Computed values

[r2SCAN meta-GGA] KCdBr3 in R3c, rhombohedral: volume = 31.9 Å³/atom